formula	space group	functional	remark	magnetic moment [Bohr magnetons per atom]
ZnBe$_{3}$Se$_{4}$	P-43m, cubic	r²SCAN	-	0.00
Ho$_{4}$Zr$_{3}$O$_{12}$	P-1, triclinic	r2SCAN+rVV10	4f moments left out	0.00
Ga11Si36BC36N12	Cm	r²SCAN	-	0.00
BiInTe	P2$_{1}$/m, monoclinic	r²SCAN	-	0.00
NbZn$_{3}$	I4/mmm, tetragonal	r²SCAN	-	0.00
Bi$_{15}$Sc$_{16}$TaS$_{48}$	R3, rhombohedral	r²SCAN	the magnetic order is undecided	0.03
Tl5Nb2S4Cl9	Immm	r2SCAN+rVV10	-	0.00
berdesinskiite (TiV$_{2}$O$_{5}$)	-	r2SCAN+U	the magnetic order is undecided	0.50
Sc$_{32}$CrSb$_{31}$	Im-3m, cubic	r²SCAN	-	0.23
bixbyite gallium sesquioxide	-	HSE	-	0.00
Mg4Se3S	R3m	HSE	-	0.00
orthorhombic perovskite terbium cobaltate	-	r2SCANh	4f moments left out	0.00
TaTe2Cl6	P-1	r2SCAN+rVV10	-	0.00
HfMn$_{6}$Si$_{6}$	P6/mmm, hexagonal	r²SCAN	-	0.00
wolframite-type scandium orthotantalate	P2/c, monoclinic	r2SCAN+rVV10	-	0.00
Zr$_{6}$Nb$_{2}$O$_{17}$	C2, monoclinic	r²SCAN	-	0.00